initially bare α-quartz SiO2(0001), closed by siloxane bridges, after replacing 1.4 O per nm² by S, 1.44 nm² surface cell by rev-vdW-DF2//r²SCAN+rVV10 → shift of the vacuum level from the unmodified surface (against the potential deep in the slab) -0.05 eV
structurally rearranged, initially clean (001) face of monoclinic ZrO2 with 8.4 oxygen atoms per square nanometer each replaced by 2 F, 1.07 nm² surface cell by HSE06//r²SCAN+rVV10 (remark: a rebuilt layer, which a real surface needn't reach) → shift of the vacuum level from the unmodified surface (against the potential deep in the slab) 1.46 eV